Task: estimate the hybrid DFT (HSE06) result for CeIrSiH (P4/nmm).
Answer: computed band-gap energy 0.00 eV

Q: What does hybrid DFT (HSE06) give for Tl3BiS3 (P2_1/m)?
A: The computed band-gap energy is 1.15 eV.

Task: estimate the r2SCAN+rVV10 shifted to the HSE06 gap result for KNa2SbCl6 (R3).
Answer: direct optical absorption onset E_onset at 1 μm⁻¹ 4.51 eV, computed onset–gap separation (E_onset − E_gap) 0.01 eV, direct optical absorption onset E_onset at 10 μm⁻¹ 4.63 eV, direct contribution to the absorption coefficient at 589 nm 0.00 per μm and ideal solar cell efficiency for a 0.5 μm thick absorber with direct absorption only 0.0 %

Task: estimate the DFT (r2SCAN) result for Ag6Au2Ga (C2/m).
Answer: average Bader charge of Ag 0.05 e, average Bader charge of Au -0.43 e and average Bader charge of Ga 0.53 e

Q: What does DFT (r2SCAN) give for YAg2Zn2 (I4/mmm)?
A: The CIELAB lightness L* is 89, the colour parameter a* is -4, the b* is 19 and the metric chroma C*ab is 19.

Q: What does DFT (r2SCAN) give for Na5EuTaP4 (Cc)?
A: The CBM effective mass is 0.84 mₑ.

Task: estimate the r2SCAN+U result for Ba2Ni(BO3)2 (R-3m).
Answer: net spin moment 0.00 Bohr magnetons per atom

Q: What does r2SCAN+U give for Fr2WF6 (I4/mmm)?
A: The tungsten site moment is 0.92 μB.

Q: What does DFT (r2SCAN) give for Hf2BiAs (P6_3/mmc)?
A: The maximum ρλ over the transport axes is 52.7 ×10⁻¹⁶ Ω m².

Task: estimate the DFT (r2SCAN) result for Ag2Zr(SeO3)2F2 (Cmce).
Answer: E(VB) − E(VB−1) 0.08 eV

Task: estimate the DFT (r2SCAN) result for BaLaNi10 (Pmmm).
Answer: main component Vzz of the EFG tensor at Ba 6.48 ×10²¹ V/m², EFG asymmetry parameter η at the Ba site 0.23, size of the Ba NMR quadrupolar coupling CQ 37.0 MHz, highest Ba NQR frequency 18.7 MHz, main component Vzz of the EFG tensor at La 7.02 ×10²¹ V/m² and EFG asymmetry parameter η at the La site 0.14

Task: estimate the DFT (r2SCAN) result for LiCrAsO (Pmma).
Answer: maximum ρλ over the transport axes 340 ×10⁻¹⁶ Ω m² and spin polarisation of the current -45 %